First-principles data

Co(CO)₄ on Co/Si-terminated CoSi(100) in the presence of preadsorbed chlorine (6.8 × 10¹⁴ atoms/cm²), A = 1.17 nm²
functional: RPBE//rev-vdW-DF2
remark: the same calculation in rev-vdW-DF2 missed its lab check on clean surfaces; the surface itself rearranges; the layer rearranges into a higher form than its reference, and a lower one may exist; a pose with a barely broken bond is lower; an adsorbed state may be short-lived; it may split as it lands
adsorption energy E_ads (negative = bound): 1.12 eV

Os adatom on Ir(100)
functional: transition-state theory on r2SCAN+rVV10
remark: this method missed its lab check on barriers; the prefactor is assumed, and may be tenfold off
per-path rate constant for adatom exchange with a surface atom at 25 °C: 250 s⁻¹
per-path rate constant for adatom exchange with a surface atom at 100 °C: 25000 s⁻¹
per-path rate constant for adatom exchange with a surface atom at 250 °C: 4.7e+06 s⁻¹
per-path rate constant for adatom exchange with a surface atom at 400 °C: 8.5e+07 s⁻¹